Calculated properties

Formula	Space group	Case	Functional	Remark	Result	expt.
Ga1 In1 N2	P-4m2, #115	-	GFN1-xTB (tight binding)	-	maximum zone-centre phonon frequency ω_max of the modelled cell 444.5 cm^-1; E_mix (ref. InN and GaN, both F-43m) -63.31 meV atom⁻¹	-
C1 Hf1 N3 Ti3	R3m, #160	neutral Hf vacancy (V_Hf), +4.5% biaxial (0001) strain, 32-atom supercell, elemental reference states	r2SCAN	-	defect formation energy 3.20 eV	-
Fe2Ni3	C2/m	-	PBE	-	net magnetic moment μ 1.41 μ_B/atom	Fe0.4Ni0.6 (alloy, Fm-3m): saturation moment per atom = 1.45 μB
AgAu2In	F222	-	r2SCAN	-	mean density of states in a window of roughly ±0.4 eV centred on E_F 0.262 states/eV per atom	-
LiCuPb	P63/mmc	-	PBE	-	unit-cell parameter a 4.661 Å; lattice constant c 5.997 Å; volumetric mass density 8.174 g/cm3; average distance from each atom to its closest neighbor 2.793 Å; shortest nearest-neighbor distance 2.691 Å	-
Mo3 Se5 Te3 W1	P3m1, #156	-	rev-vdW-DF2	-	unit-cell parameter a 3.389 Å; lattice constant c 26.82 Å	-
GeSi3	Pm	neutral Si vacancy (site 1 of 9), 24-atom cell, Si-rich	PET-OMAD-S (machine-learned potential)	-	defect formation energy 3.01 eV	-
B2 Ru3 Y1	Cmmm, #65	Zr incorporated on the Y sublattice (Zr_Y), 1-in-6 doping, with -1.6% equibiaxial strain parallel to (10-10)	LDA	-	unit-cell parameter a 5.332 Å; b lattice parameter 9.508 Å; lattice constant c 2.925 Å; average distance from the dopant site to its 20 nearest neighbors 3.068 Å; relative change in volume per atom -0.212 %	-
AlB2-type ThAl2	-	(11-20)-oriented surface, 8.8 Å thick film	r2SCAN	-	average distance from each atom to its closest neighbor 2.801 Å; slab thickness between the outermost nuclei 6.808 Å; shortest nearest-neighbor distance 2.555 Å	-
Al2 As3 In3 Sb2	Cm, #8	neutral native In interstitial (In_i), 30 atoms per supercell	PBE	-	calculated HOMO-LUMO energy gap ΔE_HL 0.000 eV	-
Ga1 In1 Se2	P3m1, #156	neutral Se vacancy (V_Se) (site 1 of 6), 36-atom supercell, elemental reference states	LDA	doubtful: it includes the strain energy of another functional's geometry	defect formation energy 3.25 eV	-
HfTaNb2N4	P3m1	-	PBEsol	doubtful: it includes the strain energy of another functional's geometry	formation enthalpy -1.66 eV per atom	-
In2SeS	P3m1	sheet, 3 layers	HSE06@PBE	-	calculated smallest direct gap 1.591 eV	-
Mg3 O5 Zn2	R-3m, #166	neutral Mg vacancy (V_Mg) (site 1 of 2), 40-atom supercell, elemental reference states	PBEsol	-	defect formation energy 7.59 eV	-
Hf1 S1 Se3 Zr1	P3m1, #156	neutral Se-on-S antisite defect (Se_S), 24-atom supercell at +0.75% (0001) epitaxial strain	PBE+D3(BJ)	-	average displacement of first-nearest-neighbor atoms away from the defect site 0.032 Å; maximum change in position of a host atom 0.035 Å	-
4H-Ge	P63/mmc, #194	(0001)-oriented surface, 20.0 Å film with H-terminated surfaces	HSEsol	-	CBM depth below vacuum 4.04 eV	-
Mo1 S3 Se1 Ta1	-	nanosheet	MACE-MPA-0 (machine-learned potential)	-	mixing enthalpy ΔH_mix with respect to TaMoSe4 and TaMoS4 in the same 2D structure -7.502 meV atom⁻¹	-
Sr2Pd2In	C2/c	Pb substituting for In, 25% Pb	PBEsol	-	mean density of states in a window of roughly ±0.4 eV centred on E_F 0.476 states/eV per atom	-
Ge1 Sb2 Te4	R3m, #160	neutral Ge vacancy (V_Ge), 28-atom supercell, elemental reference states	rev-vdW-DF2	-	defect formation energy 1.04 eV	-
Al1 As2 Ga1	Cm, #8	neutral Al vacancy (V_Al) (site 1 of 3), 36 atoms per supercell	PBEsol	doubtful	net spin magnetization integrated over the cell 0.156 Bohr magnetons; maximum spin magnetic moment on a single atom 0.020 Bohr magnetons	-
Sb2 Se2 Te1	R3m, #160	nanosheet, 1 monolayer	HSE06@PBE	doubtful	ionization energy 5.58 eV	-
Pd4 Pt1	R-3m, #166	neutral Pd vacancy (V_Pd) (next to 9 Pd and 3 Pt), 35 atoms per supercell	PBEsol	doubtful	mean density of states in a window of roughly ±0.4 eV centred on E_F 1.564 states/eV per atom	-
Sc3InGa2N6	Cm	C substituting for N (next to 1 Ga and 5 Sc), 1 in 12	r2SCAN	-	ΔE_sub 3.98 eV	-
zinc-blende SiGe	-	-	PBE+D2	doubtful: it includes the strain energy of another functional's geometry	formation enthalpy 0.02 eV per atom	-
Ge1 S1 Se1	P2/m, #10	-	PBE+D3(BJ)	-	cell volume per atom 20.9 Å^3/atom	-
Ge1 Sn1	P63/mmc, #194	(11-20)-oriented surface, 9.7 Å thick film	PBEsol	doubtful: it includes the strain energy of another functional's geometry	surface energy σ 0.68 J/m²	-
Hg1 Mg3 S2 Se2	P1, #1	-	PBE	-	unit-cell parameter a 4.197 Å; b lattice parameter 7.231 Å; lattice constant c 7.219 Å; volumetric mass density 3.988 g/cm3; average distance from each atom to its closest neighbor 2.511 Å; average bond length from Mg to its 4 closest atoms 2.533 Å	-
Ni1 W1	P4/mmm, #123	neutral Ni vacancy (V_Ni), 32 atoms per supercell	rev-vdW-DF2	-	mean density of states in a window of roughly ±0.4 eV centred on E_F 0.863 states/eV per atom	-
Bi1 Sb1 Sn1 Te4	C2/m, #12	neutral Te-on-Sn antisite defect (Te_Sn), 42 atoms per supercell	rVV10	-	average displacement of first-nearest-neighbor atoms away from the defect site 0.018 Å; maximum change in position of a host atom 0.263 Å	-
Co6 Ge4 Mg1 Si2	P-6m2, #187	-	RPBE	-	mean density of states in a window of roughly ±0.4 eV centred on E_F 0.513 states/eV per atom	-
Ni2ZnGe	Fm-3m	neutral Ni vacancy, 32-atom cell	PBEsol	-	mean density of states in a window of roughly ±0.4 eV centred on E_F 0.511 states/eV per atom	-
In1 La1 Pd2	P63/mmc, #194	Pb incorporated on the In sublattice (Pb_In), on 1 of 8 sublattice sites	r²SCAN+rVV10	doubtful: it includes the strain energy of another functional's geometry	ΔE_sub 0.43 eV	-